DFT results

derived from VASP (r²SCAN) and from the RPA on formation and cohesion (on r²SCAN's orbitals) predicts that NaK2Sb (P63/mmc, hexagonal) has an absolute deviation of the functional's formation energy E_f from the RPA value of 0.032 eV atom⁻¹.
derived from our DFT code (r²SCAN) and from the RPA on formation and cohesion (on r²SCAN's orbitals) gives Zr2Y3N4 (C2/m, monoclinic) an absolute deviation of the functional's formation energy E_f from the RPA value of 0.07 eV atom⁻¹.
derived from VASP (r²SCAN) and from the RPA on formation and cohesion (on r²SCAN's orbitals) gives Cu2Ta (P6/mmm, hexagonal) an absolute deviation of the functional's formation energy E_f from the RPA value of 0.011 eV atom⁻¹.
derived from ABINIT (r²SCAN) and from the RPA on formation and cohesion (on r²SCAN's orbitals) gives Sc4CS3 (I4/mmm, tetragonal) an absolute deviation of the functional's formation energy E_f from the RPA value of 0.044 eV atom⁻¹.
derived from our DFT code (r²SCAN) and from the RPA on formation and cohesion (on r²SCAN's orbitals) predicts that Ca3GeN3 (R-3, rhombohedral) has an absolute deviation of the functional's formation energy E_f from the RPA value of 0.097 eV atom⁻¹.
derived from our DFT code (r²SCAN) and from the RPA on formation and cohesion (on r²SCAN's orbitals) gives Ca7Ge3N2 (Cmmm) an absolute deviation of the functional's formation energy E_f from the RPA value of 0.126 eV atom⁻¹.
derived from our DFT code (r²SCAN) and from the RPA on formation and cohesion (on r²SCAN's orbitals) predicts that TiNb2C3 (C2/m) has an absolute deviation of the functional's formation energy E_f from the RPA value of 0.00 eV atom⁻¹.
derived from VASP (r²SCAN) and from the RPA on formation and cohesion (on r²SCAN's orbitals) predicts that Au2Y (I4/mmm, tetragonal) has an absolute deviation of the functional's formation energy E_f from the RPA value of 0.029 eV atom⁻¹.
derived from VASP (r²SCAN) and from the RPA on formation and cohesion (on r²SCAN's orbitals) gives Bi2TlNa (P4/mmm, tetragonal) an absolute deviation of the functional's formation energy E_f from the RPA value of 0.008 eV atom⁻¹.
derived from our DFT code (r²SCAN) and from the RPA on formation and cohesion (on r²SCAN's orbitals) predicts that AlHf3O (Cmcm, orthorhombic) has an absolute deviation of the functional's formation energy E_f from the RPA value of 0.07 eV atom⁻¹.
derived from our DFT code (r²SCAN) and from the RPA on formation and cohesion (on r²SCAN's orbitals) predicts that Ti2ZrO (Cmmm, orthorhombic) has an absolute deviation of the functional's formation energy E_f from the RPA value of 0.047 eV atom⁻¹.
derived from our DFT code (r²SCAN) and from the RPA on formation and cohesion (on r²SCAN's orbitals) predicts that MnP-type PtSi has an absolute deviation of the functional's formation energy E_f from the RPA value of 0.07 eV atom⁻¹.